{"formula": "thermal ALD of CuAl2 on Al-terminated θ-CuAl2(001) from Cu(hfac)(cod), then AlH(CH3)2", "case": "doses: 10 Pa for 2 s then 100 Pa for 10 s, with 5 s purges, cod: 1,5-cyclooctadiene, hfac: hexafluoroacetylacetonate", "xc": "a mean-field microkinetic model on r2SCAN+rVV10//rev-vdW-DF2 (worse than guessing on published processes)", "remark": "this model missed its lab check; the precursor already loosens a ligand as it lands; the model has no sink for the precursor's carbon, so any that stays limits growth; some by-products' volatility is assumed; saturation is unsure, as dense layers rebuild the surface; the cycles deposit an excess of the co-reactant's metal, with solid Al2O3 favoured; the co-reactant alone keeps depositing its own metal", "net Al deposition per ALD cycle at 200 °C [atoms/nm²]": 12000, "net Cu deposition per ALD cycle at 200 °C [atoms/nm²]": 0.00, "net Al deposition per ALD cycle at 300 °C [atoms/nm²]": 900000, "net Cu deposition per ALD cycle at 300 °C [atoms/nm²]": 0.011}
{"formula": "thermal ALD of NiAl on Al-terminated NiAl(100) using Ni(iPr-amd)2, Al(CH3)2Cl and H2 dosed in that order", "case": "doses: 10 Pa for 2 s then 100 Pa for 10 s then 100 Pa for 10 s, with 5 s purges, iPr-amd: N,N'-diisopropylacetamidinate", "xc": "a mean-field microkinetic model on optB88-vdW//rev-vdW-DF2 (worse than guessing on published processes)", "remark": "this model missed its lab check; the model has no sink for the precursor's carbon, so any that stays limits growth; no growth of NiAl, with solid C favoured; that may be false, as this functional puts deposition too far uphill", "net Al deposition per ALD cycle at 200 °C [atoms/nm²]": 0.00, "net Ni deposition per ALD cycle at 200 °C [atoms/nm²]": 0.00}
{"formula": "thermal ALD of RuAl on Al/Ru-terminated RuAl(110) from Ru(CO)5, then Al(C2H5)3", "case": "doses: 10 Pa for 2 s then 100 Pa for 10 s, with 5 s purges", "xc": "a mean-field microkinetic model on rev-vdW-DF2 (worse than guessing on published processes)", "remark": "this model missed its lab check; growth from the precursor alone may be false; the model has no sink for the precursor's carbon, so any that stays limits growth; no growth of RuAl, with solid C favoured; that may be false, as this functional puts deposition too far uphill", "net Al deposition per ALD cycle at 100 °C [atoms/nm²]": 0.12, "net Ru deposition per ALD cycle at 100 °C [atoms/nm²]": 0.090}
{"formula": "AB-type thermal ALD process for Ni2Al3 (A = CpNi(η³-allyl), B = Al(C2H5)3) on Ni2Al3(10-11) with Al termination", "case": "doses: 10 Pa for 2 s then 100 Pa for 10 s, with 5 s purges", "xc": "a mean-field microkinetic model on r2SCAN+rVV10//rev-vdW-DF2 (worse than guessing on published processes)", "remark": "this model missed its lab check; growth from the precursor alone may be false; the model has no sink for the precursor's carbon, so any that stays limits growth; no growth of Ni2Al3, with solid C favoured; that may be false, as this functional puts deposition too far uphill; the co-reactant alone keeps depositing its own metal", "net Al deposition per ALD cycle at 200 °C [atoms/nm²]": 0.00, "net Ni deposition per ALD cycle at 200 °C [atoms/nm²]": 0.00, "net Al deposition per ALD cycle at 300 °C [atoms/nm²]": 0.00, "net Ni deposition per ALD cycle at 300 °C [atoms/nm²]": 0.00, "net Al deposition per ALD cycle at 400 °C [atoms/nm²]": 0.00, "net Ni deposition per ALD cycle at 400 °C [atoms/nm²]": 0.00}
{"formula": "thermal ALD of ZrAl3 on Al-terminated D023-ZrAl3(110) from Zr(CH3O)(MeCp)2(CH3), then Al(CH3)2Cl, then H2", "case": "doses: 10 Pa for 2 s then 100 Pa for 10 s then 100 Pa for 10 s, with 5 s purges", "xc": "a mean-field microkinetic model on optB88-vdW//rev-vdW-DF2 (worse than guessing on published processes)", "remark": "this model missed its lab check; the model has no sink for the precursor's carbon, so any that stays limits growth; no growth of ZrAl3, with solid ZrC favoured; that may be false, as this functional puts deposition too far uphill", "net Al deposition per ALD cycle at 100 °C [atoms/nm²]": 0.00, "net Zr deposition per ALD cycle at 100 °C [atoms/nm²]": 0.00, "net Al deposition per ALD cycle at 200 °C [atoms/nm²]": -0.065, "net Zr deposition per ALD cycle at 200 °C [atoms/nm²]": -0.022, "net Al deposition per ALD cycle at 300 °C [atoms/nm²]": -0.096, "net Zr deposition per ALD cycle at 300 °C [atoms/nm²]": -0.032}
{"formula": "thermal ALD of CoAl on Al/Co-terminated CoAl(110) from Co(iPr-amd)2, then Al(CH3)3, then H2", "case": "doses: 10 Pa for 2 s then 100 Pa for 10 s then 100 Pa for 10 s, with 5 s purges, iPr-amd: N,N'-diisopropylacetamidinate", "xc": "a mean-field microkinetic model on optB88-vdW//rev-vdW-DF2 (worse than guessing on published processes)", "remark": "this model missed its lab check; the precursor already loosens a ligand as it lands; the model has no sink for the precursor's carbon, so any that stays limits growth; no growth of CoAl, with solid AlN favoured; that may be false, as this functional puts deposition too far uphill", "net Al deposition per ALD cycle at 200 °C [atoms/nm²]": 0.18, "net Co deposition per ALD cycle at 200 °C [atoms/nm²]": 0.038}
{"formula": "thermal ALD of RhAl on Al/Rh-terminated RhAl(110) from [RhCl(CO)2]2, then AlH3(N(CH3)3)", "case": "doses: 10 Pa for 2 s then 100 Pa for 10 s, with 5 s purges", "xc": "a mean-field microkinetic model on RPBE//rev-vdW-DF2 (worse than guessing on published processes)", "remark": "this model missed its lab check; growth from the precursor alone may be false; the model has no sink for the precursor's carbon, so any that stays limits growth; unlimited, CVD-like growth from an endless supply of gas, off the film's composition, with solid C favoured; the amount may depend on the film's assumed reach; the co-reactant alone keeps depositing its own metal", "net Al deposition per ALD cycle at 300 °C [atoms/nm²]": 1.4e+06, "net Rh deposition per ALD cycle at 300 °C [atoms/nm²]": 39}
{"formula": "thermal ALD of CuAl on Al/Cu-terminated η2-CuAl(001) (axes b < c < a) from [CuI]3, then Al(N(CH3)2)3, then H2", "case": "doses: 10 Pa for 2 s then 100 Pa for 10 s then 100 Pa for 10 s, with 5 s purges", "xc": "a mean-field microkinetic model on optB88-vdW//rev-vdW-DF2 (worse than guessing on published processes)", "remark": "this model missed its lab check; growth may be false or begin too cold, as the functionals may put it too far downhill; growth from the precursor alone may be false; self-limited growth, off the film's composition", "net Al deposition per ALD cycle at 100 °C [atoms/nm²]": 0.41, "net Cu deposition per ALD cycle at 100 °C [atoms/nm²]": 6.3}
{"formula": "thermal ALD of Al3Sc on Al/Sc-terminated Al3Sc(111) from Sc(Me-amd)Cp2, then AlI3, then H2", "case": "doses: 10 Pa for 2 s then 100 Pa for 10 s then 100 Pa for 10 s, with 5 s purges, Me-amd: N,N'-dimethylacetamidinate", "xc": "a mean-field microkinetic model on rev-vdW-DF2 (worse than guessing on published processes)", "remark": "this model missed its lab check; the model has no sink for the precursor's carbon, so any that stays limits growth; saturation is unsure, as dense layers rebuild the surface; no growth of Al3Sc, with solid ScN favoured; that may be false, as this functional puts deposition too far uphill", "net Al deposition per ALD cycle at 200 °C [atoms/nm²]": -0.013}
{"formula": "thermal ALD of Al3Ti on Al-terminated Al3Ti(110) from Ti(N(CH3)2)3Cp, then AlI3, then H2", "case": "doses: 10 Pa for 2 s then 100 Pa for 10 s then 100 Pa for 10 s, with 5 s purges", "xc": "a mean-field microkinetic model on r2SCAN+rVV10//rev-vdW-DF2 (worse than guessing on published processes)", "remark": "this model missed its lab check; the model has no sink for the precursor's carbon, so any that stays limits growth; no growth of Al3Ti, with solid TiC favoured; that may be false, as this functional puts deposition too far uphill", "net Al deposition per ALD cycle at 100 °C [atoms/nm²]": 0.00, "net Ti deposition per ALD cycle at 100 °C [atoms/nm²]": 0.00}